Ru3Mo (P63/mmc) by DFT (PBE) => density of states within about 0.2 eV of the Fermi level 0.981 states/eV per atom
CoNiSi2 (Pmc21), (010) surface, 11.5 Å film by DFT (LDA) => density of states within about 0.2 eV of the Fermi level 0.488 states/eV per atom